r2SCAN molecular dynamics run on fully H-terminated Si(110) surface dosed with a further 9.6 H atoms per nm², recoil ejection of SiH3 from the surface, recoil: 8.292 eV to whole SiH3, direction: outward normal, surface attachment: 1 Si-Si bond, depth of group's Si below highest atom: 2.44 Å, cell: 1.25 nm², temperature: 0 K, one trajectory finished: normal translational energy of SiH3 at t = 53.9 fs = 5.86 eV, normal translational energy of SiH3 at t = 62.84 fs = 5.21 eV, normal translational energy of SiH3 at t = 71.94 fs = 4.46 eV, normal translational energy of SiH3 at t = 82.04 fs = 3.66 eV, normal translational energy of SiH3 at t = 92.64 fs = 3.02 eV, normal translational energy of SiH3 at t = 104.45 fs = 2.54 eV